First-principles data

[PBEsol on HSE06 geometries] alpha-GaN, Li_{Ga}-As_{N}, charge +1, spin 1/2, about C1 symmetry, nucleus: Li with 3 N at 1.89 to 2.06 Å, 1 As at 2.32 Å and 3 Ga at 2.41 to 2.58 Å, part of the defect, 2.32 Å from the atom with the most spin (remark: a lower, rearranged state exists): a_iso(⁷Li) = 8.88 MHz, ⁷Li dipolar hyperfine coupling T (A∥ = a_iso + 2T) = -0.75 MHz, N↑ − N↓ in the atom's Voronoi cell = 0.010 electrons